Simulation summary

aqueous conversion of [RuF6(H2O)] (pentagonal bipyramidal, triplet) to [RuF6] (octahedral, triplet), mass-balanced with liquid-phase water
functional: r²SCAN-D4/SMD//B3LYP-D4 with no outer waters
remark: not checked against measurements
standard Gibbs energy change at 25 °C: 1.6 kJ/mol

aqueous conversion of [Ni(C6H4O2)(OH)(H2O)3]⁻ (octahedral, triplet, ligand bound by 2 phenolic O) to [Ni(C6H4O2)(OH)(H2O)2]⁻ (square pyramidal, triplet, ligand bound by 2 phenolic O), balanced by liquid water; ligand, in any protonation state: catecholate
functional: ωB97M-V/SMD//B3LYP-D4 with no outer waters
remark: not checked against measurements
standard Gibbs energy change at 25 °C: 3.2 kJ/mol